Simulation summary

Formula; Space group; Case; Method; Remark; Result
trigonal ditantalum nitride; P-3m1, no. 164; isolated 0.98 nm thick (0001) slab, 6 atomic planes, Ta termination top and bottom, bulk-truncated d12(Ta–N) = 1.26 Å, 300 K, I ∥ [11-20]; PBEsol on rescaled r²SCAN geometries; not checked against measurements; "ballistic conductance per unit width at E − EF = -0.2 eV 11.5 G₀/nm; ballistic conductance per unit width at E − EF = -0.1 eV 10.5 G₀/nm; ballistic conductance per unit width at E − EF = +0.1 eV 8.37 G₀/nm; ballistic conductance per unit width at E − EF = +0.2 eV 8.48 G₀/nm"
modified H:Si(111), 1 ML H on top Si sites plus 10.4 H per nm²; -; recoil ejection of H from the surface, T = 0 K, cell area A = 1.15 nm², outward recoil ⊥ surface, outermost H bound to 1 surface Si; DFT (r2SCAN); Bader's method divides the host's own bonds unreliably; average Bader charge on the bonded Si neighbours prior to recoil 1.36 e
amorphous indium gallium oxide with an atomic In:Ga ratio of 2:1; -; "In atom (bonded to 5 O; to 6 O without the defect; 2.31 Å from the defect) at an O vacancy (charge +2; the missing O was bonded to 2 In and 1 Ga; nearest metals Ga at 2.0 Å, In at 2.3 Å, In at 2.5 Å, Ga at 2.7 Å and In at 3.0 Å)"; DFT (r2SCAN); "such values missed their lab check, which had only other elements; a learned potential made the glass; the sign means little, as η is near 1"; "quadrupole coupling constant C_Q of ¹¹⁵In 196 MHz; electric-field-gradient (EFG) asymmetry η 0.94"
silver interstitial in amorphous Zr2Al2O7; -; total cell charge 0, mean over cells of the lowest-energy site; r²SCAN+rVV10 on r²SCAN geometries; "not checked against measurements; a learned potential made the glass; charge or spin leaves the guest in some cells"; "E_sol (ref. bulk Ag) 2.81 eV; E_sol vs. isolated Ag atom -0.36 eV"
wurtzite ZnO(10-10) bearing 11.9 F per nm² after fluorination; -; "surface O atom (bonded to 4 Zn; 1.7 Å below the adsorbate-free surface's top heavy atom) beside reacted HBr (split into Br (on Zn) and H (on O)), θ = 0.75 nm⁻²"; PBEsol ΔSCF on r²SCAN+rVV10 geometries; "its lab check passed, but had no case like this; the surface is metastable, as it has a lower form; other products may be lower"; "EB(O 1s) (adsorbate-free surface E_vac = 0, calibrated to one experimental line) 536.95 eV; O 1s core-level shift with respect to the substrate line -0.24 eV"
amorphous mixed oxide of indium, gallium and zinc in the atomic proportions 2:1:3; -; "O atom (bonded to 1 Ga and 3 Zn; 2.73 Å from the defect) at interstitial H (charge +1; as a hydroxyl; nearest metals Zn at 2.4 Å, Ga at 2.4 Å, In at 2.4 Å, Zn at 2.6 Å and In at 2.7 Å)"; LAK on r²SCAN geometries; "such values missed their lab check; a learned potential made the glass; includes a lasting rearrangement of the glass"; oxygen-17 quadrupolar coupling C_Q 2.33 MHz
the gas-phase ligand exchange PtH2(CH3)Cp + BH3 → PtH3Cp + BH2CH3; -; -; ωB97X-D3(BJ); -; "Pt-H bond length in the first product (bond formed by the reaction) 1.55 Å; MBO of the newly formed Pt–H bond in product 1 0.88; Hirshfeld charge q(Pt) in the first product 0.25 e; length of the new boron–carbon bond in the second reaction product 1.56 Å; Mayer bond order between the newly bonded B and C atoms in the second product 1.16; partial atomic charge of boron in the second product (Hirshfeld method) 0.18 e"
tetragonal titanium trialuminide; I4/mmm, no. 139; one Ar atom captured by the Al monovacancy, lowest-energy Al site; r²SCAN+rVV10 on rescaled r²SCAN geometries; "not checked against measurements; the lowest interstitial has a host atom off its site, which may take a high barrier to reach; in the undisturbed crystal it would dissolve less, bind to vacancies much more strongly and perhaps move faster"; "common logarithm of the vacancy content per matrix atom that puts half of the Ar in Ar–vacancy complexes at 100 °C -64.1; common logarithm of the vacancy content per matrix atom that puts half of the Ar in Ar–vacancy complexes at 400 °C -35.5; common logarithm of the vacancy content per matrix atom that puts half of the Ar in Ar–vacancy complexes at 800 °C -22.2"
α-cristobalite SiO2(101) surface with 4.9 single silanol groups per nm²; -; band of the bend of OH bonded to Si (one mode per cell) at the reacting site after the step Zr-O-H* + Hf(NMe2)4 → Zr-O-Hf(NMe2)3* + HNMe2 (earlier: ZrCl4 binds at O-H and loses Cl as HCl, then H2O replaces the grafted group's Cl with OH, releasing HCl (three times)), computational cell 1.6 nm² in area; r²SCAN+rVV10; "such values missed their lab check in r2SCAN+rVV10; the product may have lower forms"; harm. freq. 1309 1/cm
Wulff-shaped particle of non-polar orthorhombic (Pbcn) Hf0.5Zr0.5O2; -; chemical potential of water -1.0 eV, referenced to the energy of a free H2O molecule at 0 K, from bulk and surface energies alone; one-shot HSE06 on r²SCAN+rVV10 orbitals and geometries; "the same calculation in r2SCAN+rVV10 missed its lab check; rough under about 2 nm"; equivalent sphere diameter below which it is more stable than the monoclinic (P21/c) phase (at that phase's density) 0.70 nm
intermediate formed when Ta(CH3)2Cl3 undergoes gas-phase ligand exchange with Al(CH3)3 to yield Ta(CH3)3Cl2 and Al(CH3)2Cl; -; spin singlet, original and newly formed bonds coexisting; r²SCAN-D4//ωB97X-D3(BJ); not checked against measurements; enthalpy relative to the separated reactants at 298 K -32.2 kJ mol⁻¹
an extra S atom in amorphous TaN; -; mean over cells, no tunneling; PBEsol + harmonic transition-state theory on rescaled r²SCAN geometries and vibrations; "not checked against measurements; the glass itself settled at a site, which makes this unsure; the glass itself settled at a saddle, which makes this unsure; a most stable site has a host atom moved to another place, and a lower one may have been missed; one hop may have a higher saddle; leaves out a cell with no converged saddle; for H in metallic glasses such barriers are mostly above the measured ones; a learned potential made the glass; may be off by several orders of magnitude"; "log10 of the diffusion coefficient in m²/s at 25 °C -82.7; log10 of the diffusion coefficient in m²/s at 100 °C -67.5; log10 of the diffusion coefficient in m²/s at 400 °C -40.5"
PbZrO3; Pbam; Na on Pb's site, on the 4h site with 8 O neighbours at a mean 2.73 Å; DFT (r2SCAN); this charge state isn't settled; Bader charge of the Na atom in charge state +1 0.90 e
luzonite Ga3AlAs4; P-43m; B on Al's site, an ordered alloy; hybrid DFT (HSE06); -; only thermodynamically stable charge state 0.00 e
gas-phase reaction Ru(C2H5)Cp(CO)2 + SiF(OH)(OSiH3)2 → Ru(OSiF(OSiH3)2)Cp(CO)2 + C2H6; -; "second reactant: a molecular model of a silanol beside a fluoride; surface modeled: silica"; transition-state theory with Eckart tunneling on PW6B95-D3(BJ)//ωB97X-D3(BJ); "not checked against measurements; one step's saddle wasn't found in DFT"; "log10 rate constant (cm3 molecule-1 s-1, 100 °C, high-P limit) -33.3; log10 rate constant (cm3 molecule-1 s-1, 200 °C, high-P limit) -30.0; log10 rate constant (cm3 molecule-1 s-1, 300 °C, high-P limit) -27.7; log10 rate constant (cm3 molecule-1 s-1, 400 °C, high-P limit) -26.1"
amorphous indium gallium oxide with an atomic In:Ga ratio of 1:5; -; Ga atom (bonded to 5 O at 1.83 to 2.18 Å), non-defective cell, melt-quench realization 3; r²SCAN with semicore states; "such values missed their lab check; a learned potential made the glass"; ⁷¹Ga quadrupolar coupling constant C_Q -21.4 MHz
sublimation 1/4 Na4(C8H6F6NO)4(s) → NaC8F6H6NO(g) (C8H6F6NO has SMILES C=CCN=C(C=C([O-])C(F)(F)F)C(F)(F)F); -; molecular crystal, SG P21/c, 4 f.u./primitive cell, disordered structure treated as ordered; r²SCAN-D4//rev-vdW-DF2; the same calculation in rev-vdW-DF2 missed its lab check on differences between like compounds; "E_sub (no ZPE or thermal corrections) 161.8 kJ mol⁻¹; enthalpy of sublimation at 298 K, estimated as the static sublimation energy minus 2RT 156.8 kJ mol⁻¹"
TaN; P-62m; Fe on N's site, rich limits set by the pure elements or spontaneous vacancies, ignoring other compounds; optB86b-vdW on r²SCAN geometries; "not checked against measurements; may not be converged with the cell's size"; "defect formation energy of dissolved Fe, Ta-rich chemical potentials, bulk Fe reference 3.62 eV; defect formation energy of dissolved Fe, N-rich chemical potentials, bulk Fe reference 6.31 eV"
amorphous In-Ga-Zn oxide (In:Ga:Zn = 3:2:1); -; "O atom (bonded to 2 Ga and 1 Zn; 3.99 Å from the defect) at interstitial H (charge -1; as a hydroxyl; nearest metals Zn at 2.4 Å, Zn at 2.6 Å, Ga at 2.7 Å, In at 2.7 Å and In at 3.0 Å)"; HSE06 on r²SCAN geometries; "such values missed their lab check; a learned potential made the glass; metals trap two of the electrons, and in HSE06 such forms are almost never as stable as charge +1; includes a lasting rearrangement of the glass"; oxygen-17 quadrupolar coupling C_Q 5.56 MHz
the reaction Si3H8* → SiH3SiH2* + SiH3* on Si-terminated MnP-type RhSi(011) (axes b < a < c) precovered with 12.6 Si per nm²; -; 1.58 nm² cell; r²SCAN+rVV10//rev-vdW-DF2; "the same calculation in rev-vdW-DF2 missed its lab check on clean surfaces' barriers; the search may have missed a lower arrangement of the layer; it binds differently on the clean surface; the clean surface's value is doubtful"; change in transition-state energy from the clean surface, with both energies relative to the gas 0.58 eV
cubic magnesium oxide; Fm-3m, no. 225; substitutional Li on the Mg site next to substitutional Al on the Mg site, charge 0, atom: Li with 6 O at 2.13 to 2.18 Å, part of the defect; r²SCAN ΔSCF; such values missed their lab check, which had only other elements; "Li 1s core-level binding energy shift relative to substitutional Li on the Mg site in charge state -1 0.39 eV; initial-state Li 1s binding-energy shift with respect to the Li_Mg defect with charge -1 0.38 eV; final-state screening term in ΔEB(Li 1s) relative to Li_Mg(q = -1) 0.01 eV"
Ru(cod)(CO)3 adsorbed on Ru(0001) precovered with 1.3 cod per nm²; -; 1.59 nm² cell, cod: 1,5-cyclooctadiene; rev-vdW-DF2; an adsorbed state may be short-lived; "adsorbate net charge from Bader charge analysis -1.68 e; adsorption-induced work function change -0.03 eV; highest harmonic vibrational frequency of the adsorbate 3042 1/cm"
hexagonal silicon carbide; P63mc, no. 186; B_i at the C core of the vacancy-type Frank partial, 4H polytype, b = 1/4[0001], ξ along ⟨11-20⟩, faulted (0001) plane, lowest-energy core among those searched, 12.3 Å line length per defect; DFT (r2SCAN); -; "nearest-neighbor distance of B in bulk, q = +1 1.74 Å; net charge on the boron atom from Löwdin population analysis, for the bulk defect with total charge +1 -0.25 e"
amorphous In2O3 (in cells of 150 atoms); -; -; DFT (r2SCAN); a learned potential made the glass; "mean bond length between In and O 2.190 Å; average coordination number of indium 5.65; average coordination number of oxygen 3.77"